{"compound": "tetragonal (P42/nmc) ZrO2 with Mg on 3.12% of the cation sites and Nb on 6.25% of the cation sites", "system": "stress-free, one quasi-random Zr29Nb2MgO64 cell", "method": "DFT (LDA)", "remark": "not checked against measurements", "mean high-frequency relative permittivity": 5.62}
{"compound": "polar orthorhombic (Pca21) HfO2 with La on 3.12% of the cation sites and F on 1.56% of the anion sites", "system": "fully relaxed, single Hf31LaO63F SQS", "method": "DFT (LDA)", "remark": "not checked against measurements", "mean high-frequency relative permittivity": 5.12}